We ran PBEsol on Ca2Co3O8 (C2/m) and found that its DOS within ~0.4 eV of E<sub>F</sub> is 0.534 states/eV per atom, its DOS spin polarization near E<sub>F</sub> is -60.75 % and its highest spin magnetic moment among all atomic sites is 0.738 Bohr magnetons. We ran PBEsol on MoRh<sub>4</sub>Pt<sub>4</sub> (I4/mmm, no. 139) and found that its DOS within ~0.4 eV of E<sub>F</sub> is 0.965 states/eV per atom. When a neutral Va<sub>La</sub> center in BaMg<sub>3</sub>La<sub>2</sub> (P4/mmm, no. 123) (24 atoms/cell) is calculated with optB88-vdW, the DOS within ~0.4 eV of E<sub>F</sub> is 1.078 states/eV per atom. When a neutral Ge vacancy (site 4 of 5) in Sn3Ge5 (Cm) (32-atom cell) is calculated with HSE06, the DOS within ~0.4 eV of E<sub>F</sub> is 0.154 states/eV per atom. We ran LDA on a Sn<sub>Ga</sub> center in TaNiGa (P31m, no. 157) (1/9 substitution) and found that its DOS within ~0.4 eV of E<sub>F</sub> is 0.636 states/eV per atom. When a neutral N<sub>i</sub> center in IrRh<sub>2</sub>Al<sub>8</sub> (P1, no. 1) (33 atoms/cell) is calculated with vdW-DF-cx, the DOS within ~0.4 eV of E<sub>F</sub> is 0.301 states/eV per atom. When a Mg<sub>Ag</sub> center in Pt<sub>3</sub>Ag (P-6m2, no. 187) (1/9 substitution) is calculated with r2SCAN+SOC, the DOS within ~0.4 eV of E<sub>F</sub> is 0.936 states/eV per atom. We ran HSE12s+SOC on a Bi<sub>Se</sub> center (next to 1 Mo and 2 W) in W<sub>2</sub>TiMoSe<sub>8</sub> (Pmm2, no. 25) (1/16 substitution) and found that its DOS within ~0.4 eV of E<sub>F</sub> is 0.273 states/eV per atom.